{"formula": "amorphous SiO2 surface bearing 4.1 OH groups per nm²", "case": "reaction O-H* + Hf(NMe2)4 → O-Hf(NMe2)3* + HNMe2 (Hf(NMe2)4 = tetrakis(dimethylamido)hafnium) at a full inhibitor layer of butyl(dimethylamino)dimethylsilane (bound by SiMe2(nBu)(NMe2) + H* → SiC6H15* + C2H7N; 2.1 per nm²), less one molecule per cell,, 10 Pa gas pressure, 1.45 nm² cell", "xc": "transition-state theory on ωB97M-V//r2SCAN+rVV10", "remark": "not checked against measurements; from a constrained structure, not a true saddle; one patch of a glass that a learned potential made; the slab has a lower form; with estimated vibrations", "log10 of the net rate per site in s⁻¹ at 150 °C, ignoring competing reactions": 4.1, "log10 of the net rate per site in s⁻¹ at 250 °C, ignoring competing reactions": 3.8, "log10 of the net rate per site in s⁻¹ at 350 °C, ignoring competing reactions": 2.7}
{"formula": "(0001) surface of β-Si3N4 with 6.0 OH and 6.0 NH groups per square nanometre", "case": "reaction O-H* + Ru(dmbd)(CO)3 → O-Ru(CO)3(dmbd·H)* (Ru(dmbd)(CO)3 = tricarbonyl(2,3-dimethylbutadiene)ruthenium), 10 Pa gas pressure, 1.50 nm² cell", "xc": "transition-state theory on HSE06-D3(BJ)//r2SCAN+rVV10", "remark": "r2SCAN+rVV10 missed its lab check on sticking probabilities; the product can fall back, so it assumes a further step that takes 1 s; the saddle may be that of another motion; the slab has a lower form", "log10 of the net rate per site in s⁻¹ at 150 °C, ignoring competing reactions": -11.9, "log10 of the net rate per site in s⁻¹ at 250 °C, ignoring competing reactions": -12.5, "log10 of the net rate per site in s⁻¹ at 350 °C, ignoring competing reactions": -12.9, "log10 of the net rate per site in s⁻¹ at 450 °C, ignoring competing reactions": -13.2}